Calculated properties

PBEsol run on AuCu3Sn4 (P2/m), neutral Au vacancy, 32-atom cell, from the pure elements (remark: doubtful: it includes the strain energy of another functional's geometry) finished: E_form = 1.28 eV
LDA run on ordered AlSe0.75S0.25 (P3m1, no. 156), neutral aluminum self-interstitial, supercell size: 32 atoms, reference: pure elements (remark: doubtful: it includes the strain energy of another functional's geometry) finished: E_form = 1.93 eV
PET-OMat-S (machine-learned potential) run on TaMo3S6Te2 (P-6m2), neutral Ta-on-Mo antisite (next to 6 Te), 36-atom cell, from the pure elements (remark: doubtful: it includes the strain energy of another functional's geometry) finished: E_form = 0.17 eV
PBE run on KFeSe2 (C2/c), neutral Fe vacancy, 32-atom cell, from the pure elements (remark: doubtful: it includes the strain energy of another functional's geometry) finished: E_form = 2.35 eV
r2SCAN run on VCoSi (F-43m, no. 216), neutral cobalt vacancy defect, supercell size: 24 atoms, reference: pure elements (remark: doubtful: it includes the strain energy of another functional's geometry) finished: E_form = 3.29 eV
PBEsol run on Au3PS3 (R3c, no. 161), neutral sulfur-on-phosphorus antisite, supercell size: 28 atoms, reference: pure elements finished: E_form = 1.30 eV
PET-OMat-S+D3(BJ) (machine-learned potential) run on NiPS3 (C2/m, no. 12), neutral sulfur-on-phosphorus antisite, supercell size: 30 atoms, reference: pure elements finished: E_form = 1.75 eV
optB88-vdW run on KAuF4 (I4/mcm, no. 140), neutral gold-on-potassium antisite, supercell size: 24 atoms, reference: pure elements (remark: doubtful: it includes the strain energy of another functional's geometry) finished: E_form = 6.28 eV
PBE run on Ge5Si (Cm, no. 8), neutral germanium-on-silicon antisite, biaxially strained by +1.5% in the (11-20) plane ({110} in cubic notation), cell of 24 atoms, germanium-rich conditions finished: E_form = 0.06 eV
r²SCAN+D3(BJ)-ATM run on β-Y2Si2O7 (C2/m), neutral Si vacancy, 33-atom cell, from the pure elements finished: E_form = 16.11 eV
r2SCAN run on Mg2TiSiO6 (R3, no. 146), neutral magnesium vacancy defect (site 2 of 2), supercell size: 40 atoms, reference: pure elements finished: E_form = 9.40 eV
LDA run on ordered Hf0.5Zr0.5O2 (P-4m2, no. 115), neutral hafnium vacancy defect, +2.4% biaxial (001) strain, 48-atom supercell, elemental reference states finished: E_form = 16.94 eV
PBE run on β-Sn3N4 (P63/m, no. 176), neutral oxygen interstitial, 28-atom host supercell, N-rich regime finished: E_form = 0.28 eV
r²SCAN+SOC run on ordered Hf0.6Zr0.4N (R-3m, no. 166), neutral zirconium vacancy defect, supercell size: 30 atoms, reference: pure elements (remark: doubtful: it includes the strain energy of another functional's geometry) finished: E_form = 2.44 eV
PBEsol run on MoGeSi (Pnma), neutral Ge-on-Mo antisite, 24-atom cell, from the pure elements finished: E_form = 4.49 eV
revPBE run on YNbO4 (P21, no. 4), neutral niobium vacancy defect, supercell size: 24 atoms, reference: pure elements finished: E_form = 13.70 eV